[LDA on rescaled PBEsol geometries] Ir (Fm-3m), step along [001] on the (110) surface, unreconstructed, one layer high, from the vicinal (210) surface with terraces 4.1 Å wide (remark: rough, as it depends on the slab's thickness; such dipoles came out smaller than the few measured ones): step dipole moment per period (positive if it lowers the work function) = -0.015 D